compound	system	theory	remark	result
amorphous InGaZnO4 network	reaction Ga-O + CH3OH → Ga-OCH3 + H-O of one molecule with one Ga-O bond, at one 1.85 Å bond picked as typical, with the attacked Ga bonded to 4 O, and the leaving O to 1 Ga, 1 Zn and 1 In at angles of 112° and 119° to the bond, before the molecule comes	r2SCAN+rVV10	a learned potential made the glass	q_Bader(attacked Ga) 1.86 e; net atomic charge of the leaving O from Bader analysis -1.30 e
amorphous Ga2O3	reaction Ga-O + HF → Ga-F + H-O of one molecule with one Ga-O bond, at one 2.01 Å bond picked as typical, with the attacked Ga bonded to 6 O, and the leaving O to 3 Ga at angles of 107° and 131° to the bond, in the product	r2SCAN+rVV10	a learned potential made the glass; other bonds change too; the molecule falls apart with no barrier; the attacked bond doesn't fully break	q_Bader(attacked Ga) 2.01 e; net atomic charge of the leaving O from Bader analysis -1.29 e; q_Bader(F of the molecule) -0.79 e; Bader effective charge of the H atom that undergoes transfer 0.64 e